DFT results

Formula; Space group; Case; Method; Result
wurtzite gallium nitride; P6_3mc; substitutional Mo impurity at the Ga site, charge +2, spin 1/2, about Cs symmetry, nucleus: Ga with 4 N at 1.93 to 2.03 Å, 3.26 Å from the atom with the most spin, mean of 2 alike; HSE06; "e²qQ/h for ⁶⁹Ga 26.0 MHz; EFG asymmetry parameter η 0.06; spin density integrated over the atom's Voronoi cell 0.009 electrons; N_s↑ − N_s↓ in the atom's PAW sphere 0.003 electrons; p-orbital spin population in the atom's PAW sphere 0.006 electrons; integrated d spin density inside the atomic PAW sphere 0.001 electrons"
β-gallium oxide; -; substitutional Cd impurity at the Ga site, charge 0, spin 1/2, on the Ga site with 6 O at a mean 2.00 Å, about C1 symmetry, nucleus: Ga with 4 O at 1.82 to 1.88 Å, 1.88 Å from the atom with the most spin; r2SCAN on HSE06 geometries; "e²qQ/h for ⁶⁹Ga 14.9 MHz; spin density integrated over the atom's Voronoi cell -0.003 electrons"